At the B2GP-PLYP-D3(BJ)//ωB97X-D3(BJ) level, dissociative electron attachment to gas-phase PH(OH) forming OH⁻ and PH (remark: not checked against measurements) shows a minimum energy thermochemically required for the reaction at 0 K of 2.01 eV.